{"formula": "In-Ga-Zn oxide (amorphous, 1:1:2 metal atomic ratio)", "case": "O atom (bonded to 1 In, 1 Ga and 2 Zn; 3.93 Å from the defect) at an O vacancy holding one H (charge +1; as H on metal; the missing O was bonded to 1 In, 1 Ga and 2 Zn; nearest metals Zn at 1.6 Å, In at 2.0 Å, Ga at 2.5 Å, Zn at 3.1 Å and Zn at 3.3 Å)", "xc": "LAK on r2SCAN geometries", "remark": "such values missed their lab check; a learned potential made the glass; includes a lasting rearrangement of the glass", "C_Q(¹⁷O) [MHz]": 2.38}
{"formula": "wurtzite AlN(0001) thin-film capacitor with its top and bottom Pt(111) electrodes shorted together", "case": "16 cation planes thick, fcc Pt strained to fit the film, abrupt single-domain model", "xc": "TASK on r2SCAN+rVV10 geometries", "remark": "not checked against measurements; an electrode reconstructed", "out-of-plane E-field in the film (negative if depolarizing) [MV/cm]": 0.0}
{"formula": "polar orthorhombic (Pca21) ZrO2 with Al on 6.25% of the cation sites and compensating vacancies on 1.56% of the O sites", "case": "(001) film at -2% biaxial strain, one quasi-random Zr30Al2O63 cell, single domain, axis 1 the long one and 3 along the polarization as counted from fluorite", "xc": "DFT (LDA)", "remark": "not checked against measurements", "elastic stiffness C11 [GPa]": 418, "elastic stiffness C22 [GPa]": 410, "elastic stiffness C33 [GPa]": 433, "elastic stiffness C23 [GPa]": 158, "elastic stiffness C13 [GPa]": 142, "elastic stiffness C12 [GPa]": 196}
{"formula": "Al(CH3)3* + NiCl2* → Al(CH3)3Cl* + NiCl* step on the (110) surface of NiAl with mixed Al/Ni termination", "xc": "harmonic transition-state theory on optB88-vdW//rev-vdW-DF2", "remark": "the same calculation in rev-vdW-DF2 missed its lab check on barriers; close to its periodic image, so may depend on the cell's size; a lower path, on which other bonds change too, may exist; only an estimate, as no saddle converged; further bonds break past the saddle", "common logarithm of the rate constant of the forward reaction in s⁻¹ per site, at 200 °C and unit coverages": 3.0, "common logarithm of the rate constant of the forward reaction in s⁻¹ per site, at 300 °C and unit coverages": 4.5, "common logarithm of the rate constant of the forward reaction in s⁻¹ per site, at 400 °C and unit coverages": 5.6, "log10 of the backward rate constant in site⁻¹ s⁻¹ at 300 °C and unit coverages": 6.9}
{"formula": "reaction Ti(CH3CH(CH3)O)(CH3C(CH3)O)* → Ti(CH3CH(CH3)O)* + CH3C(CH3)O* on Si-terminated C49-TiSi2(021) (axes a < c < b)", "xc": "harmonic transition-state theory on r2SCAN+rVV10//rev-vdW-DF2", "remark": "the same calculation in rev-vdW-DF2 missed its lab check on barriers; the surface itself rearranges", "base-10 logarithm of the forward reaction rate constant in s⁻¹ at 200 °C": 0.3, "base-10 logarithm of the forward reaction rate constant in s⁻¹ at 300 °C": 2.5, "base-10 logarithm of the forward reaction rate constant in s⁻¹ at 400 °C": 4.1, "log10 of the backward rate constant in site⁻¹ s⁻¹ at 300 °C and unit coverages": 8.8}
{"formula": "monoclinic IGZO", "sg": "P2/m", "case": "F_O–Li_Zn, Ga and Zn ordered in rows, charge +2, spin 1, on the O site with 3 In and 1 Zn at a mean 2.12 Å, about C1 symmetry, nucleus: In with 6 O at 2.14 to 2.23 Å, 4.56 Å from the atom with the most spin", "xc": "r2SCAN on HSE06 geometries", "quadrupolar coupling constant CQ of ¹¹⁵In [MHz]": 151, "net spin within the atom's Voronoi cell [electrons]": -0.001}
{"formula": "a 6-atom Ru cluster on Ti(0001)", "case": "unreacted with the surface", "xc": "DFT (PBEsol)", "remark": "the same calculation in r2SCAN+rVV10 missed its lab check; the program warned about an electronic state; the slab's magnetism may be an artefact", "energy of the heaped or upright form less the flat-lying form [eV]": 8.86}
{"formula": "wurtzite-structure AlN with 33.3% of its cation sites occupied by Nd", "case": "stress-free, one quasi-random Al32Nd16N48 cell", "xc": "r2SCAN+rVV10", "remark": "this method missed its lab check", "in-plane optical dielectric constant (perpendicular to c)": 5.81, "high-frequency dielectric constant parallel to the c axis": 5.78}
{"formula": "As-site-doped GaAs (F-43m) with 8.1×10²⁰ Ge atoms per cm³ (3.7% of that sublattice)", "case": "periodic array of neutral dopants, at the undoped r2SCAN lattice, no spin-orbit coupling", "xc": "DFT (r2SCAN)", "remark": "not checked against measurements", "energy of the VBM above the Fermi level for the undoped host at the same hole concentration, assuming rigid bands [eV]": 0.251, "DOS(EF) of the pristine host under equivalent rigid-band hole doping [per eV per cm³]": 5.1e+21}
{"formula": "gaseous GeH2MeCl", "case": "name: chloro(methyl)germane", "xc": "ωB97X-D3(BJ)", "q_Hirshfeld(Ge) [e]": 0.35, "net Hirshfeld charge on each monatomic H ligand of the central Ge [e]": -0.05, "Hirshfeld (stockholder) charge of the coordinated methyl group [e]": -0.05, "q_Hirshfeld(Cl) [e]": -0.20}
{"formula": "gas-phase reaction [Sr(OMe)2]2 → 2 Sr(OMe)2", "xc": "a collision-limit estimate on r2SCAN-D4//PBE0-D3(BJ)", "remark": "not checked against measurements", "log10 of the upper-bound first-order rate constant (s⁻¹) in the high-pressure limit at 200 °C": -5.7, "log10 of the upper-bound first-order rate constant (s⁻¹) in the high-pressure limit at 300 °C": -1.3, "log10 of the upper-bound first-order rate constant (s⁻¹) in the high-pressure limit at 400 °C": 1.9}
{"formula": "Ti-site Au in amorphous TiN", "case": "mean over sites", "xc": "RPBE on r2SCAN geometries", "remark": "not checked against measurements; a learned potential made the glass; some hops differ from the host atom's; some hops don't start from their lowest state; sites were chosen for an easy hop of the host's atom", "attractive interaction energy with a neighbouring Ti vacancy (negative if repulsive) [eV]": -0.17}
{"formula": "dissociative electron ionisation of an isolated RhH2Cl molecule giving neutral RhHCl, H⁺ and 2 outgoing electrons", "xc": "B2GP-PLYP-D3(BJ)//ωB97X-D3(BJ)", "remark": "not checked against measurements; a species has a lower, rearranged form", "thermochemical threshold at 0 K [eV]": 16.30}
{"formula": "monoclinic Al7BN8", "sg": "Cm", "case": "As_i, an ordered alloy, in the growth that favours it most, with chemical potentials relative to the elements of 0 eV for As", "xc": "r2SCAN with HSE06 band edges", "remark": "a lower state may be missing; not checked against measurements", "defect formation enthalpy with the Fermi energy at midgap [eV]": 5.70}
{"formula": "OH-terminated amorphous SiO2 (4.1 OH nm⁻²)", "case": "reaction imidazole → N2C3H3* + H* (by N-H scission, opening one of the surface's Si-O bonds), 1.45 nm² cell, gas at 10 Pa", "xc": "transition-state theory on optB88-vdW//r2SCAN+rVV10", "remark": "r2SCAN+rVV10 missed its lab check on sticking probabilities; one patch of a glass that a learned potential made; the slab has a lower form; with estimated vibrations", "log10 k_fwd (k_fwd in s⁻¹, adsorbed reactant) at 250 °C": -10.1}
{"formula": "cubic rhodium aluminide", "sg": "Pm-3m", "case": "free-standing [110] nanowire (d = 0.98 nm), 24 atoms per repeat, as Al12Rh12", "xc": "PBEsol + non-self-consistent spin-orbit coupling on rescaled r2SCAN geometries", "density of states at the Fermi level [states/(eV atom)]": 0.343}
{"formula": "beta-Si3N4", "sg": "P63/m", "case": "Zn on Si's site, charge 0, spin 1, about Cs symmetry, nucleus: Si with 4 N at 1.72 to 1.75 Å, 1.75 Å from the atom with the most spin, mean of 2 alike", "xc": "hybrid DFT (HSE06)", "remark": "the isotropic part lacks core polarization", "isotropic HFCC of ²⁹Si [MHz]": 14.5, "²⁹Si anisotropic hyperfine parameter b (with A∥ = a + 2b) [MHz]": 0.11}
{"formula": "one Ti atom on free-standing pristine monolayer 1H-MoTe2", "case": "at the transition state for passing through", "xc": "r2SCAN+rVV10", "sheet distortion energy (E_dist) [eV]": 3.17}
{"formula": "HF2⁻ attack on a GeH(SiH3)F-SiH3 cluster representing SiGe with Ge–Si bond rupture in aqueous medium", "case": "3 further explicit waters, etchant at 1 mol/L, an alternative to the lowest path found, associative path", "xc": "ωB97M-V/SMD//B3LYP-D4", "remark": "this method missed its lab check; ωB97M-V's barriers for Ge and SiGe are far above those from measured etch rates", "effective activation Gibbs energy at 25 °C (maximum rise above the lowest preceding minimum, reactants included) [kJ/mol]": 144.3}
{"formula": "Σ17 (410)[001] symmetric tilt grain boundary in bcc Ta", "xc": "r2SCAN + Landauer transport", "remark": "this method missed its lab check", "RA [fΩ m²]": 0.619, "average electron reflection coefficient [%]": 52.2, "conductance per area from the Landauer formula [×10¹⁵ S/m²]": 0.8438}
{"formula": "HfZrO4", "sg": "P-1", "case": "C on Hf's site, an ordered alloy", "xc": "hybrid DFT (HSE06)", "remark": "a charge may not be stable; the host's gap may be too narrow", "(0/-) charge transition level above the VBM [eV]": 4.72, "(0/-) charge transition level below the CBM [eV]": 0.73, "(-/2-) charge transition level above the VBM [eV]": 4.75, "(-/2-) charge transition level below the CBM [eV]": 0.70}
{"formula": "MoF5/HCHO thermal ALD process for Mo on Mo(110)", "case": "doses: 10 Pa for 2 s then 100 Pa for 10 s, with 5 s purges", "xc": "a mean-field microkinetic model on rev-vdW-DF2 (worse than guessing on published processes)", "remark": "this model missed its lab check; saturation is unsure, as dense layers rebuild the surface; no growth of Mo, with solid C favoured; that may be false, as this functional puts deposition too far uphill", "net growth per cycle (GPC) of Mo at 200 °C [atoms/nm²]": 0.00, "net growth per cycle (GPC) of Mo at 300 °C [atoms/nm²]": 0.00, "net growth per cycle (GPC) of Mo at 400 °C [atoms/nm²]": 0.00}
{"formula": "α-beryllium oxide", "case": "Mo_i", "xc": "DD-RSH-CAM", "remark": "a lower state may be missing; less sure for a partly filled d or f shell; the host's gap may be too wide; this method missed its lab check", "(0/4-) charge transition level above the VBM [eV]": 9.65, "(0/4-) charge transition level below the CBM [eV]": 2.02}
{"formula": "bare monoclinic ZrO2(-111)", "case": "C atom (in C9H24HfN3; bonded to 3 H and N; one of 3 alike) of the adsorbed product of the step Hf(NEtMe)4 → Hf(NEtMe)3* + NEtMe*, coverage 0.75 per nm²", "xc": "HSE06 ΔSCF on r2SCAN+rVV10 geometries", "remark": "not checked against measurements; the product may have lower forms", "C 1s core-level shift relative to C bonded to 3 H and one N in gas-phase Hf(NEtMe)4 [eV]": -0.15}
{"formula": "isolated neutral Te–Ba atom pair", "case": "lowest electronic state found, head-on collision, by centre-of-mass energy", "xc": "scalar-relativistic ωB97M-V", "remark": "not checked against measurements", "minimum internuclear distance at a collision energy of 1000 eV [angstrom]": 0.750, "minimum internuclear distance at a collision energy of 3000 eV [angstrom]": 0.537}
{"formula": "SiMe3Cl adsorbed on amorphous Al2O3 with 7.2 F per nm²", "case": "coverage 0.90 per nm², intact", "xc": "RPBE-D3//r2SCAN+rVV10", "remark": "not checked against measurements; one small patch, and a learned potential made the glass; the surface is metastable, as it has a lower form", "E_ads (negative for stable adsorption) [eV]": -0.90}
{"formula": "magnesium- and tantalum-doped TiO2 anatase (2 Mg and 4 Ta in place of titanium in 12 formula units)", "case": "lowest arrangement found, stress-free, space group P-1", "xc": "r2SCAN+rVV10", "remark": "not checked against measurements", "ECN of Ta": 5.9, "maximum Ta displacement from the ideal position [angstrom]": 0.06, "average Mg–ligand bond length [angstrom]": 2.043, "shortest Mg bond length [angstrom]": 2.004, "ECN of Mg": 5.9, "maximum Mg displacement from the ideal position [angstrom]": 0.02}
{"formula": "clean Cu(111)", "case": "reaction [C4H9S]* + Ru(EtCp)2 → EtCp* + [C4H9S]Ru(EtCp) (Ru(EtCp)2 = bis(ethylcyclopentadienyl)ruthenium) at a full inhibitor layer of butanethiol (bound by BuSH → C4H9S* + ½ H2; 6.1 per nm²), less one molecule per cell,, 1.48 nm² cell", "xc": "r2SCAN+rVV10", "remark": "not checked against measurements", "reaction energy from the separated reactants to the separated products [eV]": 2.65}
{"formula": "Al", "sg": "Fm-3m", "case": "cleavage through a sheet of interstitial H in the (111) plane, 7.26 H per nm² or 1 per 2 primitive cells of the plane, neutral cell, cut between atomic planes 2.30 Å apart", "xc": "r2SCAN+rVV10 on r2SCAN geometries", "E_seg per H atom (bulk → relaxed cleavage surface, negative values weaken cohesion) [eV]": -0.61, "relative change in relaxed cleavage energy compared with the pristine crystal [%]": -32.4}
{"formula": "COH on Pt(111)", "xc": "rev-vdW-DF2", "remark": "this method missed its lab check", "ΔEf (vs. CH4(g), H2O(g), H2(g)) [eV]": 0.85}
{"formula": "In-Ga-Zn oxide (amorphous, 1:3:2 metal atomic ratio)", "case": "Zn atom (neighbours O at 1.90, 1.95 and 2.09 Å; nearest metal Zn at 2.82 Å; 1.38 Å from the defect) at an O vacancy holding one H (charge 0; as H on metal; the missing O was bonded to 1 Ga and 3 Zn; nearest metals Zn at 1.4 Å, Ga at 1.8 Å, Ga at 3.2 Å, Zn at 3.4 Å and Ga at 3.6 Å)", "xc": "DFT (r2SCAN)", "remark": "not checked against measurements; a learned potential made the glass; the isotropic part lacks core polarization; this form is never the stable one in HSE06", "⁶⁷Zn Fermi contact coupling constant [MHz]": 152, "smallest-magnitude principal value of the ⁶⁷Zn hyperfine tensor [MHz]": 144, "⁶⁷Zn hyperfine tensor eigenvalue of second-largest magnitude [MHz]": 146, "largest-magnitude principal value of the ⁶⁷Zn hyperfine tensor [MHz]": 166}
{"formula": "[Zn(C2H4NO2)2(H2O)2] species in an aqueous medium", "case": "octahedral, singlet, ligand bound by 2 amine N and 2 carboxyl O; ligand, in any protonation state: glycinate", "xc": "ωB97M-V/SMD//B3LYP-D4 with 12 explicit outer waters", "total intrinsic atomic orbital (IAO) charge on the outer waters [e]": -0.13}